Crystal	Space group	Case	Functional	Result
ZnSbAs	P3m1, No. 156	-	PET-OMAD-S (machine-learned potential)	lowest Γ-point phonon frequency excluding acoustic modes (imaginary reported as negative) 71.02 1/cm
SrMgPt2Al intermetallic	I-4m2, No. 119	constrained to the CaMgPt2Al lattice	PBEsol	lowest Γ-point phonon frequency excluding acoustic modes (imaginary reported as negative) 98.76 1/cm
MgPd5Al4 intermetallic	P4/mmm, No. 123	-	PET-OMat-S (machine-learned potential)	lowest Γ-point phonon frequency excluding acoustic modes (imaginary reported as negative) 56.42 1/cm
γ′-tetracobalt nitride	-	uniaxial strain ε = +1% along [111]	PBEsol	lowest Γ-point phonon frequency excluding acoustic modes (imaginary reported as negative) 105.3 1/cm
VAsO5 (vanadyl arsenate)	P4/nmm, No. 129	-	PBEsol+U+D3(BJ)-ATM	lowest Γ-point phonon frequency excluding acoustic modes (imaginary reported as negative) -85.65 1/cm; average ε_∞ 4.567; directionally averaged long-wavelength refractive index 2.137; extraordinary minus ordinary refractive index -0.421
Heusler TaRu2Al	Fm-3m	-	BEEF-vdW	lowest Γ-point phonon frequency excluding acoustic modes (imaginary reported as negative) 170.0 1/cm
Cd2PAt	I-42d, No. 122	-	r2SCAN	lowest Γ-point phonon frequency excluding acoustic modes (imaginary reported as negative) 27.89 1/cm
CdAgLiSiSe3Te	P1, No. 1	-	r2SCAN	lowest Γ-point phonon frequency excluding acoustic modes (imaginary reported as negative) 35.86 1/cm